Compound & System & Method & Remark & Harmonic frequency [cm⁻¹] \\
\hline
amorphous SiO$_2$ with a surface OH density of 4.1 nm⁻² & band of the symmetric C-H stretch of CH2 bonded to C and N (the lower in wavenumber of 2 such; one mode per cell) at the reacting site before the step (O)2Hf(NEtMe)2* + H2O → (O)2Hf(NEtMe)(OH)* + HNEtMe (earlier: Hf(NEtMe)4 binds at O-H and loses NEtMe as HNEtMe, then the grafted group loses NEtMe as HNEtMe to another O-H), in-plane cell area of 1.5 nm² & rev-vdW-DF2 & such values missed their lab check in r2SCAN+rVV10; one small patch, and a learned potential made the glass & 2843 \\